DFT results

rev-vdW-DF2 run on MoCl* on Mo(110) (remark: this method missed its lab check) finished: formation energy referenced to solid Mo and gas-phase HCl and H2 = -0.73 eV
r²SCAN run on interstitially incorporated O2 molecule in amorphous InGaZnO4 prepared by melt quenching at 3 K/ps, at a site next to a void, relaxing in charge state 0 to triplet O2 with one O–In bond of 2.58 Å and the other O not bonded to any metal, Fermi level at the CBM, relative to O2 gas (remark: a learned potential made the glass; not checked against measurements, and a related check on crystals missed; without dispersion; one site in one model) finished: formation energy in charge state 0 = 0.77 eV, formation energy in charge state -1 = 0.12 eV, formation energy in charge state -2 = -0.28 eV